First-principles data

Formula & System & Functional & Remark & Result \\
\hline
Hf(NEtMe)4 adsorbed on amorphous SiO2 with 4.1 F per nm² & coverage 0.69 per nm², intact & r²SCAN+rVV10 & not checked against measurements; one small patch, and a learned potential made the glass; the surface is metastable, as it has a lower form & electronic adsorption energy ΔE_ads, exothermic negative -1.40 eV \\
CH3I adsorbed on Mo(321) & - & optB88-vdW//rev-vdW-DF2 & the same calculation in rev-vdW-DF2 missed its lab check & adsorbate binding energy (negative = attractive) -1.31 eV; E_form (ref. CH4(g), HI(g), H2(g)) -0.68 eV \\